marcasite-type RuN2, at a pressure of 6 GPa | r²SCAN (remark: without LO-TO splitting) | maximum zone-center phonon frequency (no LO-TO splitting): 1034 cm⁻¹